Simulation summary

With r2SCAN, we obtain for Hf3Al5 (Pmmm, #47) a density of 7.831 g/cm³, a mean distance to the nearest neighbour of 2.850 Å, a lattice constant a of 4.033 Å, a lattice constant b of 4.164 Å, a lattice constant c of 8.464 Å and a mean distance from the Al site to its 12 nearest neighbours of 2.926 Å.
Calculations on CoPd3 (Pmmn, #59) with PBEsol yield a density of 11.39 g/cm³, a mean distance to the nearest neighbour of 2.658 Å, a lattice constant a of 4.386 Å, a lattice constant b of 5.379 Å, a lattice constant c of 4.673 Å and a mean distance from the Pd site to its 12 nearest neighbours of 2.693 Å.
Calculations on Cs2InH5 (P4/mmm, #123) with PBEsol yield a density of 3.808 g/cm³, a mean distance to the nearest neighbour of 2.221 Å, a lattice constant a of 6.427 Å, a lattice constant c of 4.072 Å and a mean distance from the Cs site to its 10 nearest neighbours of 3.100 Å.
Calculations on Ir2Ge3 (C2/c, #15) with r2SCAN yield a density of 11.33 g/cm³, a mean distance to the nearest neighbour of 2.414 Å, a lattice constant a of 11.23 Å, a lattice constant b of 5.540 Å, a lattice constant c of 6.885 Å and a β of the conventional cell of 124.5 °.
Calculations on Pd3Co4Ni (Pm) with PBEsol yield a density of 10.47 g/cm³, a mean distance to the nearest neighbour of 2.455 Å, a lattice constant a of 5.254 Å, a lattice constant b of 2.603 Å, a lattice constant c of 7.117 Å and a β of the conventional cell of 90.21 °.
With r2SCAN+D3(BJ), we obtain for ZrSi3S8 (P2/m, #10) a density of 3.101 g/cm³ and a mean distance to the nearest neighbour of 2.345 Å.
With PBEsol, we obtain for HfCrNb2C4 (C2/m, #12) ((110)-layered antiferromagnetic order) a density of 8.979 g/cm³ and a mean distance to the nearest neighbour of 2.163 Å.
Calculations on Au2CuAs (P4/mmm) with r2SCAN yield a density of 13.20 g/cm³, a mean distance to the nearest neighbour of 2.725 Å, a lattice constant a of 2.798 Å, a lattice constant c of 8.558 Å and a mean distance from the As site to its 14 nearest neighbours of 3.160 Å.
With r2SCAN, we obtain for NbRh4Al (F-43m) a density of 9.680 g/cm³, a mean distance to the nearest neighbour of 2.663 Å, a lattice constant a of 7.145 Å and a mean distance from the Rh site to its 6 nearest neighbours of 2.526 Å.
Calculations on AgAlPbO4 (I-4, #82) with r2SCAN yield a density of 5.816 g/cm³, a mean distance to the nearest neighbour of 1.942 Å, a lattice constant a of 5.042 Å, a lattice constant c of 27.36 Å and a mean distance from the Pb site to its 4 nearest neighbours of 2.093 Å.
Calculations on K2MgZrSe3S (C2/m, #12) (C2/m chemical order, 44% hetero-pairs) with HSE06 yield a density of 3.767 g/cm³, a mean distance to the nearest neighbour of 2.782 Å, a lattice constant a of 13.70 Å, a lattice constant b of 7.936 Å, a lattice constant c of 8.773 Å and a β of the conventional cell of 121.2 °.
With r2SCAN, we obtain for AuGaTe2 (I-42d, #122) a density of 7.213 g/cm³, a mean distance to the nearest neighbour of 2.675 Å, a lattice constant a of 6.256 Å, a lattice constant c of 12.28 Å and a mean distance from the Au site to its 4 nearest neighbours of 2.727 Å.
With PBEsol, we obtain for Pb4Te2SSe (Cm, #8) a density of 6.772 g/cm³, a mean distance to the nearest neighbour of 2.960 Å, a lattice constant a of 15.87 Å, a lattice constant b of 4.794 Å, a lattice constant c of 9.787 Å and a β of the conventional cell of 128.1 °.
Calculations on Au3GaSbBi (P21/m, #11) with PBEsol yield a density of 12.71 g/cm³, a mean distance to the nearest neighbour of 2.690 Å, a lattice constant a of 7.096 Å, a lattice constant b of 4.150 Å, a lattice constant c of 8.898 Å and a β of the conventional cell of 98.55 °.
With PBEsol, we obtain for PdNi2Ag2In (P3m1) a density of 10.45 g/cm³, a mean distance to the nearest neighbour of 2.630 Å, a lattice constant a of 4.325 Å, a lattice constant c of 5.436 Å and a mean distance from the Ag site to its 14 nearest neighbours of 2.860 Å.
With r2SCAN, we obtain for MgGa2GeO6 (R3, #146) a density of 5.704 g/cm³, a mean distance to the nearest neighbour of 1.912 Å, a lattice constant a of 4.983 Å, a lattice constant c of 13.50 Å and a mean distance from the Ge site to its 6 nearest neighbours of 1.910 Å.